DFT results

At the PET-OMat-S (machine-learned potential) level, V2Co3Pt (C2) shows an incompressibility of 198 GPa.
According to DFT (PBEsol), KNiO6I (P312) (+2.4% uniaxial strain along [0001], other dimensions held) has an energy at which optical absorption first reaches 10 per micrometre of 1.521 eV, a reflectance at 589 nm of 23.66 %, a refractive index at a wavelength of 589 nm of 2.527, an extinction coefficient k at 589 nm of 0.895, a refractive index at a wavelength of 193 nm of 1.281 and an extinction coefficient k at 193 nm of 0.158.
At the SCAN level, As3GaIn3P (P4/mmm) (+2.4% equibiaxial strain in (001), other strain components zero) shows a density of electronic states g(E) within roughly 0.2 eV on either side of the Fermi level of 0.564 states/eV per atom.
At the r2SCAN meta-GGA level, AlInTeS5 (P1) shows an effective mass of electrons of 0.83 mₑ.